With r2SCAN+U, we obtain for Rb2WCl2F4 [C2/m] a formation energy of -2.55 eV/atom.
With r2SCAN+rVV10, we obtain for SrYNiTe3 [C2/m] a formation energy of -1.33 eV/atom.
With r2SCAN+rVV10, we obtain for K2AuAs [Cmcm] a formation energy of -0.60 eV/atom.
With r2SCAN, we obtain for Sc2Rh2Ga3Ge [Cm] a formation energy of -0.82 eV/atom.
Calculations on Ni5Si [C2/m] with r2SCAN yield a formation energy of -0.25 eV/atom.
With r2SCAN, we obtain for NiCuGa4 [I4/mcm] a formation energy of -0.16 eV/atom.
Calculations on Sc8ZrN6 [R-3] with r2SCAN yield a formation energy of -1.73 eV/atom.
With r2SCAN, we obtain for Pt6AgB3 [Cm] a formation energy of -0.20 eV/atom.
With r2SCAN, we obtain for KRhNpS3 [Cmcm] a formation energy of -1.39 eV/atom.
With r2SCAN, we obtain for lanthanum orthoantimonate (LaSbO4) [I41/a] a formation energy of -2.53 eV/atom.
With r2SCAN, we obtain for YRu2Zn2C [P4/mmm] a formation energy of -0.33 eV/atom.
Calculations on Y3RhGa3Si2 [P-62m] with r2SCAN yield a formation energy of -0.85 eV/atom.
With r2SCAN+rVV10, we obtain for Ca2InGaTe5 [Cmc21] a formation energy of -1.01 eV/atom.
Calculations on Cu3Se2 [R3m] with r2SCAN yield a formation energy of -0.14 eV/atom. Experimentally, Cu3Se2 (P-421m) has a formation enthalpy of -96.8 kJ/mol (298 K).
With r2SCAN, we obtain for NaRuO2 [C2/m] a formation energy of -1.31 eV/atom.
Calculations on LiMnAs [P4/nmm] with r2SCAN yield a formation energy of -0.71 eV/atom.